DFT results

Formula  Space group  Case  experimental value  Method  Shear modulus [GPa]  Elastic modulus [GPa]
LuHf2B6  P6/mmm  -  -  r2SCAN  235.5  527
Cu3Au-type Pt3Zn  -  -  -  r2SCAN  72.1  196
AgIn3Sb2Te2  P-4m2  no spin  -  r2SCAN+rVV10  17  46
Ce3Ni2B2N3  I4/mmm  -  -  r2SCAN  92  232
NaBeAsO4  R-3m  -  -  r2SCAN+rVV10  34.4  90.6
Bi8B27O36F9  P1  -  -  r2SCAN+rVV10  28  68
double perovskite barium nickel tungstate  -  -  -  r2SCAN+U  77  196
Ca2NpF8  I4/mmm  -  -  r2SCAN  27  71
RbCaBi  P4/nmm  -  -  r2SCAN+rVV10  10  24
Ni5Ga3  Pmm2  -  -  r2SCAN  56.6  154
KNi2AlO6  C2/m  -  -  r2SCAN+rVV10  42.9  109
Ra2HgAs2  Ibam  -  -  r2SCAN+rVV10  16  42
Pr2Cr2Si4C  Cmmm  -  -  PBE  86.3  211
B3C2N3  R3m  -  -  PBE  406  899
Lu2YB6  P6/mmm  -  -  r2SCAN  175  395
ZnNi2F6  P4_2/mnm  -  -  r2SCAN  41  110
NaAlB2O5  P21  -  -  r2SCAN  22  55
Ta3VCoOs3  R-3m  -  -  r2SCAN  108  287
TiMoC2  R-3m  -  -  r2SCAN  219  531
Ba2ZnO2I2  C2/m  -  -  r2SCAN  15  40
MgAl2O4  P2/c  -  MgAl2O4 (spinel, Fd-3m): shear modulus 108.5 GPa (298 K), Young's modulus 260 GPa (298 K)  r2SCAN  102  253
CaNi4P3  P4/mmm  -  -  r2SCAN  74  190
Ni6Zn2B  P-3m1  -  -  r2SCAN  65  174
ilmenite-type lithium metaarsenate  -  -  -  r2SCAN  53  137
antifluorite rubidium oxide  Fm-3m  -  -  r2SCAN  11  28
CoRhF6  R-3  -  -  r2SCAN  38  90
NbSb  P6_3/mmc  -  -  PBE  64  164
GdScTa2B6  Pmn2_1  -  -  r2SCAN  163  385
Ni2ZnSe  I4/mmm  -  -  r2SCAN  21  59
CaMn3Al4O12  Im-3  -  -  r2SCAN+U  128  321
TmPt2Sn  P63/mmc  -  -  PBE  48.7  130
V3Re3Si2B  P-62m  -  -  r2SCAN  150  381